Calculated properties

O vacancy close to the SiO2/Si0.25Ge0.75(001) interface, with unstrained Si0.25Ge0.75, 0.1 Å into the Si0.25Ge0.75 from interface 1, total charge 0, reaction: Si-Si + HF → Si-F + H-Si by r²SCAN (remark: one path at one site in one model; an end point may not be fully relaxed; the path dips below its end; not checked against measurements) => reverse barrier 1.73 eV
fluorinated monoclinic HfO2(-111), with 18.3 F per nm², reaction Hf* + 4 F* + 2 Si(CH3)3(OCH3)(g) → Hf vacancy + HfF2(OCH3)2(g) + 2 SiF(CH3)3(g) at a top Hf atom (originally bonded to 6 F; already out on the surface, 6.3 Å from its lattice site), in a rebuilt form of the surface, 1.31 nm² cell by ωB97M-V//r²SCAN+rVV10 (remark: r2SCAN+rVV10 missed its lab check on which materials etch; the surface has many rebuilt forms, and lower ones may exist; the surface is metastable, as it has a lower form) => net reaction energy per atom removed 2.31 eV
CH2CHC surface species on a Ni2Al3(10-11) slab with aluminum termination by rev-vdW-DF2 => net atoms-in-molecules (AIM) charge of the adsorbate -2.41 e, adsorption-induced work function change at a coverage of one adsorbate per 1.21 nm² -0.09 eV, ω_max of the adsorbate (harmonic) 3036 1/cm
amorphous Ga-Zn oxide (Ga:Zn = 5:1), O atom (bonded to 3 Ga; 3.58 Å from the defect) at interstitial H (charge +1; as a hydroxyl; nearest metals Ga at 2.5 Å, Ga at 2.6 Å, Ga at 2.6 Å, Ga at 2.7 Å and Ga at 3.3 Å) by r²SCAN (remark: such values missed their lab check; a learned potential made the glass; includes a lasting rearrangement of the glass) => nuclear quadrupole coupling constant C_Q of ¹⁷O 4.91 MHz, ηQ 0.45